Simulation summary

r2SCAN predicts that Pb3Ti2 (Fdd2, #43) has a density of 10.04 g/cm³, an average distance from each atom to its closest neighbor of 2.894 Å, an a-axis length of 13.04 Å, a b-axis lattice constant of 13.63 Å, a unit-cell edge length c of 5.343 Å and a ⟨d_NN⟩ (Pb site, 12-fold coordination) of 3.296 Å.

r2SCAN predicts that MoN (F-43m) has a density of 7.340 g/cm³, an average distance from each atom to its closest neighbor of 2.007 Å, an a-axis length of 4.634 Å and a minimum distance from Mo to any other atom of 2.007 Å. In the lab, MoN (hexagonal) shows a density of 9.2 g/cm³ (298 K).

r2SCAN predicts that ordered HgS0.5Se0.5 (I41/amd, #141) has a density of 9.463 g/cm³, an average distance from each atom to its closest neighbor of 2.749 Å, an a-axis length of 5.672 Å, a unit-cell edge length c of 11.17 Å and a ⟨d_NN⟩ (Hg site, 6-fold coordination) of 2.823 Å.

r2SCAN gives PbCuInS3 (Ama2, #40) a density of 6.350 g/cm³, an average distance from each atom to its closest neighbor of 2.456 Å, an a-axis length of 10.36 Å, a b-axis lattice constant of 12.62 Å, a unit-cell edge length c of 3.855 Å and a ⟨d_NN⟩ (Pb site, 6-fold coordination) of 3.115 Å.